DFT results

r²SCAN on r²SCAN+rVV10 geometries predicts that a freestanding ZrO2 membrane with (100) faces and 6 cation layers, derived from the polar oIII polymorph (Pca2_1) (polar axis c, 1×2 cell, bare, doped with 1 Be for Zr and 1 O vacancy per 51 Å² cell, dopants in the second cation layer) (remark: the same calculation in r2SCAN+rVV10 missed its lab check; the doped film is only metastable with the dopants in the middle; includes a rearrangement of a face with the dopants in the middle) has an E_seg of Be from mid-film, negative = favorable of -0.675 eV per Be.